PBE+D3(BJ) gives ZrCl4 (P2/c) (-1% uniaxial strain along [100]) (remark: doubtful) an effective mass of electrons of 3.17 mₑ.

AM05 gives ThSbTe (P4/nmm, no. 129) a near-Fermi-level density of states (DOS, window half-width ≈ 0.2 eV) of 0.490 states/eV per atom.